Simulation summary

rev-vdW-DF2 predicts that the reaction Ta(CH3O)(NH3)* → Ta(CH3OH)(NH2)* on N-terminated ε-TaN(10-11) has a breaking N-H bond distance at the TS of 1.41 Å, a forming O-H bond distance at the TS of 1.17 Å, a magnitude of the imaginary frequency at the transition state in the rigid-slab approximation of 991 1/cm, a transition-state net Bader charge of the adsorbate of 0.78 e and a change in forward activation energy on including zero-point energy of -0.13 eV. rev-vdW-DF2 predicts that the reaction Mo(N(CH3)2)2(NH)* → Mo(N(CH3)2)2N* + H* on Mo/N-terminated β-Mo2N(001) has a breaking N-H bond distance at the TS of 1.38 Å, a magnitude of the imaginary frequency at the transition state in the rigid-slab approximation of 1240 1/cm, a transition-state net Bader charge of the adsorbate of -0.80 e and a change in forward activation energy on including zero-point energy of -0.16 eV. rev-vdW-DF2 predicts that the bond scission of adsorbed (CH₃)₃CNH that gives (CH₃)₃CN* and H* on molybdenum (111) has a breaking N-H bond distance at the TS of 1.51 Å, a magnitude of the imaginary frequency at the transition state in the rigid-slab approximation of 1345 1/cm, a transition-state net Bader charge of the adsorbate of -0.93 e and a change in forward activation energy on including zero-point energy of -0.22 eV. rev-vdW-DF2 predicts that the reaction Ti(CH3CH(CH3)O)3(NH3)* → Ti(CH3CH(CH3)O)3(NH2)* + H* on N/Ti-terminated TiN(100) has a breaking N-H bond distance at the TS of 1.34 Å, a magnitude of the imaginary frequency at the transition state in the rigid-slab approximation of 1386 1/cm, a transition-state net Bader charge of the adsorbate of -0.33 e and a change in forward activation energy on including zero-point energy of -0.13 eV. rev-vdW-DF2 gives *CHNH → *HCN + *H on CoSi₂(111) (Si-terminated) a breaking N-H bond distance at the TS of 1.53 Å, a magnitude of the imaginary frequency at the transition state in the rigid-slab approximation of 1325 1/cm, a transition-state net Bader charge of the adsorbate of -1.64 e and a change in forward activation energy on including zero-point energy of -0.19 eV. rev-vdW-DF2 gives the bond scission of adsorbed CH₃CNHC that gives CH₃CNC* and H* on ruthenium (10-15) a breaking N-H bond distance at the TS of 1.46 Å, a magnitude of the imaginary frequency at the transition state in the rigid-slab approximation of 1255 1/cm, a transition-state net Bader charge of the adsorbate of -0.76 e and a change in forward activation energy on including zero-point energy of -0.19 eV. rev-vdW-DF2 predicts that H transfer from adsorbed NH₃ to the Mo/Si-terminated tetragonal MoSi₂(110) surface to give NH₂* and H* has a breaking N-H bond distance at the TS of 1.62 Å, a magnitude of the imaginary frequency at the transition state in the rigid-slab approximation of 1036 1/cm, a transition-state net Bader charge of the adsorbate of -0.53 e and a change in forward activation energy on including zero-point energy of -0.24 eV. rev-vdW-DF2 predicts that the elementary step NH₃(ads) + I(ads) → NH₂(ads) + HI(ads) on the Si-terminated (10-12) surface of TaSi₂ has a breaking N-H bond distance at the TS of 1.64 Å, a forming H-I bond distance at the TS of 1.77 Å, a magnitude of the imaginary frequency at the transition state in the rigid-slab approximation of 504 1/cm, a transition-state net Bader charge of the adsorbate of -0.65 e and a change in forward activation energy on including zero-point energy of -0.21 eV.